We ran r2SCAN+rVV10 on Zr(NMe2)4 adsorbed on α-cristobalite SiO2(101) with 4.9 Si-CH3 per nm² (coverage 0.61 × 10¹⁴ cm⁻², molecular state) (remark: not checked against measurements) and found that its electronic adsorption energy ΔE_ads, exothermic negative is -0.60 eV. When CoCp2 adsorbed on Si(100)-(2×1), with one OH and one H on each dimer, and every OH on the same side of the row (coverage 0.85 × 10¹⁴ cm⁻², molecular state) is calculated with HSE06-D3//r2SCAN+rVV10 (remark: not checked against measurements; the gap nearly closes, so it's sensitive to the cell and method), the electronic adsorption energy ΔE_ads, exothermic negative is -0.64 eV. When SiCl4 adsorbed on fluorinated α-Al2O3(0001), with 15.3 bridging F per nm² (coverage 0.73 per nm², intact) is calculated with rev-vdW-DF2//r2SCAN+rVV10 (remark: not checked against measurements), the electronic adsorption energy ΔE_ads, exothermic negative is -0.28 eV. When SiMe3(NHSiMe3) adsorbed on β-Si3N4(0001) with 6.0 NH2 and 6.0 NH per nm² (coverage 0.67 × 10¹⁴ cm⁻², molecular state) is calculated with RPBE-D3//r2SCAN+rVV10 (remark: not checked against measurements), the electronic adsorption energy ΔE_ads, exothermic negative is -0.69 eV.